At the optB88-vdW level, trigonal Ba2 Mn1 Se6 Ti1 (P-3m1) shows a DOS near E_F (about ±0.4 eV) of 0.397 states/eV per atom, a spin polarisation in the vicinity of the Fermi level of 2.96 % and a maximum spin magnetic moment on a single atom of 2.782 μ_B.